First-principles data

[LAK on r²SCAN geometries] amorphous multicomponent oxide with In, Ga and Zn cations in a mole ratio of 1:3:6, Ga atom (bonded to 4 O; 3.27 Å from the defect) at an O vacancy (charge 0; the missing O was bonded to 1 In and 2 Zn; nearest metals Zn at 1.6 Å, Zn at 1.7 Å, In at 1.9 Å, Zn at 3.0 Å and Zn at 3.0 Å) (remark: such values missed their lab check; a learned potential made the glass): quadrupole coupling C_Q of ⁷¹Ga = 8.6 MHz
[LAK on r²SCAN geometries] amorphous In-Ga-Zn oxide (In:Ga:Zn = 2:3:1), Ga atom (neighbours O at 1.84, 1.90 and 1.91 Å; H at 1.53 Å; nearest metal Ga at 2.87 Å; 1.53 Å from the defect) at an O vacancy holding one H (charge -1; as H on metal; the missing O was bonded to 1 In, 2 Ga and 1 Zn; nearest metals Zn at 1.5 Å, Ga at 1.8 Å, Ga at 2.1 Å, Zn at 2.6 Å and In at 3.6 Å) (remark: such values missed their lab check; a learned potential made the glass; metals trap two of the electrons, and in HSE06 such forms are almost never as stable as charge +1): quadrupole coupling C_Q of ⁷¹Ga = -37.7 MHz, field-gradient asymmetry η = 0.80
[LAK on r²SCAN geometries] amorphous multicomponent oxide with In, Ga and Zn cations in a mole ratio of 2:2:1, Ga atom (bonded to 4 O; 2.40 Å from the defect) at interstitial H (charge +1; as a hydroxyl; nearest metals Ga at 2.4 Å, In at 2.5 Å, Ga at 2.7 Å, Ga at 2.8 Å and In at 3.2 Å) (remark: such values missed their lab check; a learned potential made the glass): quadrupole coupling C_Q of ⁷¹Ga = -20.7 MHz
[DFT-r2SCAN] In-Ga-O in the amorphous phase (In:Ga at. ratio 3:1), Ga atom (bonded to 5 O; 2.57 Å from the defect) at interstitial H (charge +1; as a hydroxyl; nearest metals In at 2.4 Å, Ga at 2.6 Å, In at 2.7 Å, In at 2.9 Å and Ga at 3.2 Å) (remark: such values missed their lab check; a learned potential made the glass): quadrupole coupling C_Q of ⁷¹Ga = -16.6 MHz, field-gradient asymmetry η = 0.26
[DFT-r2SCAN] amorphous multicomponent oxide with In, Ga and Zn cations in a mole ratio of 1:4:1, Ga atom (bonded to 5 O; 3.94 Å from the defect) at interstitial H (charge -1; as H on metal; nearest metals In at 1.9 Å, In at 2.0 Å, Zn at 2.8 Å, In at 2.9 Å and Ga at 3.2 Å) (remark: such values missed their lab check; a learned potential made the glass; usually not the lowest form at this charge): quadrupole coupling C_Q of ⁷¹Ga = 15.4 MHz, field-gradient asymmetry η = 0.59
[HSE06 on r²SCAN geometries] amorphous In-Ga-Zn oxide (In:Ga:Zn = 1:1:2), Ga atom (neighbours O at 1.81, 1.88 and 1.88 Å; H at 1.56 Å; nearest metal Zn at 2.71 Å; 1.56 Å from the defect) at interstitial H (charge -1; as H on metal; nearest metals Ga at 1.6 Å, Zn at 1.9 Å, Zn at 2.3 Å, In at 3.0 Å and Zn at 3.2 Å) (remark: such values missed their lab check; a learned potential made the glass; usually not the lowest form at this charge; includes a lasting rearrangement of the glass): quadrupole coupling C_Q of ⁷¹Ga = -17.9 MHz, field-gradient asymmetry η = 0.72
[DFT-r2SCAN] In-Ga-O in the amorphous phase (In:Ga at. ratio 2:1), Ga atom (bonded to 5 O; 2.56 Å from the defect) at interstitial H (charge +1; as a hydroxyl; nearest metals Ga at 2.4 Å, In at 2.4 Å, Ga at 2.6 Å, Ga at 2.6 Å and In at 2.8 Å) (remark: such values missed their lab check; a learned potential made the glass; includes a lasting rearrangement of the glass): quadrupole coupling C_Q of ⁷¹Ga = -17.2 MHz, field-gradient asymmetry η = 0.87
[LAK on r²SCAN geometries] amorphous multicomponent oxide with In, Ga and Zn cations in a mole ratio of 3:1:2, Ga atom (bonded to 4 O at 1.84 to 1.88 Å) (the higher in coupling of 2 such), no defects, quench #4 (remark: such values missed their lab check; a learned potential made the glass): quadrupole coupling C_Q of ⁷¹Ga = 9.8 MHz
[HSE06 on r²SCAN geometries] reduced-density amorphous InGaZnO4 (ρ = 5.24 g cm⁻³), Ga atom (with a share of the trapped electrons; neighbours O at 1.90, 1.92 and 1.95 Å; nearest metal Zn at 2.55 Å; 1.58 Å from the defect) at an O vacancy (charge 0; the missing O was bonded to 1 Ga and 2 Zn; nearest metals Ga at 1.6 Å, Zn at 1.7 Å, Zn at 2.1 Å, Zn at 2.9 Å and Ga at 3.0 Å) (remark: such values missed their lab check; a learned potential made the glass; includes a lasting rearrangement of the glass; the sign means little, as η is near 1): quadrupole coupling C_Q of ⁷¹Ga = -15.8 MHz, field-gradient asymmetry η = 0.95
[HSE06 on r²SCAN geometries] amorphous multicomponent oxide with In, Ga and Zn cations in a mole ratio of 2:1:2, Ga atom (bonded to 5 O; 2.96 Å from the defect) at an O vacancy holding one H (charge -1; as H on metal; the missing O was bonded to 2 In and 2 Zn; nearest metals Zn at 2.0 Å, In at 2.1 Å, In at 2.3 Å, Zn at 2.4 Å and Ga at 2.7 Å) (remark: such values missed their lab check; a learned potential made the glass; it may ionize in a larger cell; metals trap two of the electrons, and in HSE06 such forms are almost never as stable as charge +1): quadrupole coupling C_Q of ⁷¹Ga = 12.2 MHz
[LAK on r²SCAN geometries] In-Ga-O in the amorphous phase (In:Ga at. ratio 1:5), Ga atom (bonded to 4 O at 1.86 to 1.91 Å), no defects, quench #1 (remark: such values missed their lab check; a learned potential made the glass): quadrupole coupling C_Q of ⁷¹Ga = 12.3 MHz
[LAK on r²SCAN geometries] amorphous multicomponent oxide with In, Ga and Zn cations in a mole ratio of 1:2:1, Ga atom (bonded to 4 O; 3.41 Å from the defect) at an O vacancy (charge 0; the missing O was bonded to 3 In; nearest metals In at 1.8 Å, In at 2.0 Å, In at 2.6 Å, Ga at 3.4 Å and Ga at 4.0 Å) (remark: such values missed their lab check; a learned potential made the glass; includes a lasting rearrangement of the glass): quadrupole coupling C_Q of ⁷¹Ga = -13.2 MHz
[DFT-r2SCAN] amorphous In-Ga oxide (In:Ga = 1:2), Ga atom (bonded to 4 O; to 5 O without the defect; 2.64 Å from the defect) at interstitial H (charge +1; as a hydroxyl; nearest metals Ga at 2.5 Å, Ga at 2.6 Å, In at 2.7 Å, Ga at 2.7 Å and In at 2.9 Å) (remark: such values missed their lab check; a learned potential made the glass; includes a lasting rearrangement of the glass; the sign means little, as η is near 1): quadrupole coupling C_Q of ⁷¹Ga = 13.6 MHz, field-gradient asymmetry η = 0.97
[LAK on r²SCAN geometries] In-Ga-O in the amorphous phase (In:Ga at. ratio 1:1), Ga atom (bonded to 4 O; 3.40 Å from the defect) at an O vacancy (charge 0; the missing O was bonded to 3 In; nearest metals In at 1.7 Å, In at 1.9 Å, In at 2.6 Å, Ga at 3.4 Å and Ga at 3.5 Å) (remark: such values missed their lab check; a learned potential made the glass): quadrupole coupling C_Q of ⁷¹Ga = 20.6 MHz
[r²SCAN with semicore states] amorphous In-Ga-Zn oxide (In:Ga:Zn = 1:1:4), Ga atom (bonded to 4 O at 1.82 to 1.87 Å) (the 3rd highest in coupling of 3 such), defect-free, quenched sample 2 (remark: such values missed their lab check; a learned potential made the glass): quadrupole coupling C_Q of ⁷¹Ga = 10.9 MHz
[HSE06 on r²SCAN geometries] amorphous Ga2O3, Ga atom (bonded to 4 O at 1.83 to 1.89 Å) (the lower in coupling of 2 such), no defects, quench #3 (remark: such values missed their lab check; a learned potential made the glass): quadrupole coupling C_Q of ⁷¹Ga = -15.8 MHz
[HSE06 on r²SCAN geometries] Ga-Zn-O in the amorphous phase (Ga:Zn at. ratio 5:1), Ga atom (neighbours O at 1.82, 1.85 and 1.86 Å; H at 1.60 Å; nearest metal Zn at 3.10 Å; 1.6 Å from the defect) at an O vacancy holding one H (charge +1; as H on metal; the missing O was bonded to 2 Ga and 2 Zn; nearest metals Ga at 1.9 Å, Zn at 2.0 Å, Zn at 2.3 Å, Ga at 2.4 Å and Ga at 3.2 Å) (remark: such values missed their lab check; a learned potential made the glass): quadrupole coupling C_Q of ⁷¹Ga = -17.9 MHz, field-gradient asymmetry η = 0.68
[HSE06 on r²SCAN geometries] Ga-Zn-O in the amorphous phase (Ga:Zn at. ratio 2:1), Ga atom (bonded to 4 O; to 5 O without the defect; 3.67 Å from the defect) at interstitial H (charge +1; as a hydroxyl; nearest metals Ga at 2.4 Å, Ga at 2.5 Å, Zn at 2.8 Å, Zn at 2.9 Å and Zn at 3.3 Å) (remark: such values missed their lab check; a learned potential made the glass; includes a lasting rearrangement of the glass): quadrupole coupling C_Q of ⁷¹Ga = 14.7 MHz
[DFT-r2SCAN] amorphous multicomponent oxide with In, Ga and Zn cations in a mole ratio of 4:2:3, Ga atom (bonded to 5 O; 3.92 Å from the defect) at an O vacancy holding two H (charge +2; as one H on metal and a hydroxyl; the missing O was bonded to 4 In; nearest metals In at 2.1 Å, In at 2.3 Å, In at 2.6 Å, In at 2.6 Å and In at 3.3 Å) (remark: such values missed their lab check; a learned potential made the glass): quadrupole coupling C_Q of ⁷¹Ga = -12.8 MHz, field-gradient asymmetry η = 0.55
[LAK on r²SCAN geometries] amorphous multicomponent oxide with In, Ga and Zn cations in a mole ratio of 3:1:1, Ga atom (bonded to 5 O; 2.38 Å from the defect) at an O vacancy (charge +2; the missing O was bonded to 4 In; nearest metals In at 2.4 Å, Ga at 2.4 Å, In at 2.6 Å, In at 2.7 Å and In at 2.7 Å) (remark: such values missed their lab check; a learned potential made the glass; the structure isn't a minimum in HSE06): quadrupole coupling C_Q of ⁷¹Ga = 10.4 MHz
[DFT-r2SCAN] amorphous In-Ga-Zn oxide (In:Ga:Zn = 1:3:2), Ga atom (bonded to 4 O; 3.34 Å from the defect) at interstitial H (charge +1; as a hydroxyl; nearest metals Zn at 2.4 Å, Ga at 2.4 Å, In at 2.7 Å, Zn at 3.1 Å and In at 3.1 Å) (remark: such values missed their lab check; a learned potential made the glass): quadrupole coupling C_Q of ⁷¹Ga = -20.6 MHz, field-gradient asymmetry η = 0.87